Calculated properties

## BaPdP (P-6m2), neutral P vacancy, 24-atom cell
HSEsol results
remark: doubtful
density of states within about 0.4 eV of the Fermi energy: 0.274 states/eV per atom

## hexagonal Ti4AlSnC2(11-20) surface (P-6m2), film thickness 4.6 Å
DFT-PBEsol results
vacuum work function: 3.7 eV

## rhombohedral Y2Sc2GaN5 (R3m), substitutional manganese on the scandium site (MnSc) (site 2 of 2), 1 in every 6 substituted
DFT-r2SCAN results
a-axis lattice constant: 3.277 Å
c lattice constant: 39.35 Å
average distance from the dopant site to its 6 nearest neighbors: 2.267 Å
volume change per atom: -0.881 %

## orthorhombic Ca2SnO4 (Pbam), substitutional rhodium on the tin site (RhSn), 1 in every 4 substituted
HISS results
theoretical maximum gap around the Fermi energy: 3.090 eV
theoretical ε(lowest unoccupied) − ε(highest occupied): 3.090 eV
net magnetic moment of the simulation cell (spin only): 1 Bohr magnetons
highest spin magnetic moment among all atomic sites: 0.703 Bohr magnetons
observed: undoped Ca2SnO4 (Pbam): band gap 5.05 eV

## YSc2InN4 (Cmmm), neutral O interstitial, 32-atom cell
DFT-HSE06 results
theoretical maximum gap around the Fermi energy: 2.023 eV
theoretical ε(lowest unoccupied) − ε(highest occupied): 2.023 eV

## TlBiSSe (R3m), Cd substituting for Tl, 1 in 7
PET-OMAD-S (machine-learned potential) results
substitution energy: 0.4 eV

## monoclinic Ga4SiO8(001) surface (C2/m), film thickness 15.1 Å
DFT-r2SCAN results
E_surf: 1.6 J m⁻²

## tetragonal Y2CdSe4 (I41/amd), substitutional antimony on the selenium site (SbSe), 1 in every 16 substituted
DFT-r2SCAN results
remark: doubtful
net magnetic moment of the simulation cell (spin only): 1 Bohr magnetons

## hexagonal La3IrPd2Sn3 (P-62m), neutral palladium-on-lanthanum antisite (PdLa), 27-atom cell, chemical potentials of the pure elements
DFT-HSE06 results
remark: doubtful: it includes the strain energy of another functional's geometry
E_form: 2.9 eV

## tetragonal Ca2Au2Zn(100) surface (P4/mbm), film thickness 7.3 Å
MS0 results
remark: doubtful
density of states within about 0.2 eV of the Fermi energy: 0.616 states/eV per atom

## monoclinic MgZn3S3Te (Pm), substitutional lithium on the zinc site (LiZn) (site 3 of 3), doped with 16.7% lithium
DFT-HSE06 results
remark: doubtful
theoretical maximum gap around the Fermi energy: 1.531 eV
net magnetic moment of the simulation cell (spin only): 0.000 Bohr magnetons
highest spin magnetic moment among all atomic sites: 0.000 Bohr magnetons

## Zr4NiP (P4/mcc)
PBEsol+DMFT results
max. long-lived d moment (PM state): 0.054 Bohr magnetons
largest equal-time local magnetic moment of any d shell: 1.055 Bohr magnetons

## trigonal Y3Rh2NiIn3 (P31m)
BEEF-vdW results
density of states within about 0.4 eV of the Fermi energy: 0.660 states/eV per atom

## tetragonal V8Pt(101) surface (I4/mmm), film thickness 5.7 Å
DFT-r2SCAN results
density of states within about 0.2 eV of the Fermi energy: 1.275 states/eV per atom

## trigonal Pb2SnSSe2(11-20) surface (P-3m1), film thickness 8.5 Å
HISS results
remark: doubtful: it includes the strain energy of another functional's geometry
E_surf: 0.2 J m⁻²

## rhombohedral Sc2Rh3Sn2 (R3m), substitutional silicon on the tin site (SiSn) (11-fold site), 1 in every 8 substituted
DFT-HSE06 results
substitution energy: 0.3 eV

## orthorhombic WRh2Co (Amm2), substitutional copper on the cobalt site (CuCo), 1 in every 8 substituted
DFT-PBEsol results
a-axis lattice constant: 4.243 Å
b: 5.367 Å
c lattice constant: 9.224 Å
average distance from the dopant site to its 12 nearest neighbors: 2.662 Å
volume change per atom: 0.345 %

## monoclinic In3Se2S (C2/m), substitutional phosphorus on the sulfur site (PS), 1 in every 6 substituted
SCAN+rVV10 results
remark: doubtful: it includes the strain energy of another functional's geometry
substitution energy: 2.3 eV

## tetragonal HfTi2Al4 (I4/mmm), substitutional indium on the aluminum site (InAl), 1 in every 16 substituted
DFT-HSE06 results
density of states within about 0.4 eV of the Fermi energy: 0.510 states/eV per atom

## trigonal WCuAl (P3112)
HISS results
theoretical E_gap: 0.0 eV

## orthorhombic ordered Ba0.5Sr0.5Al(110) surface (Cmcm), film thickness 8.8 Å
HSEsol results
remark: doubtful: it includes the strain energy of another functional's geometry
E_surf: 0.7 J m⁻²

## MoRu2Ni, (100) surface slab, ~8 Å slab cut parallel to {11-20} of the hexagonal parent structure, with Cu occupying the outermost Ni sites
DFT-r2SCAN results
density of states within about 0.2 eV of the Fermi energy: 1.049 states/eV per atom

## tetragonal La2PdGa10(101) surface (I4/mmm), film thickness 12.9 Å
DFT-r2SCAN results
density of states within about 0.2 eV of the Fermi energy: 0.314 states/eV per atom

## hexagonal Ti2SnN (P63/mmc), substitutional lead on the tin site (PbSn), 1 in every 8 substituted
DFT-r2SCAN results
substitution energy: 0.5 eV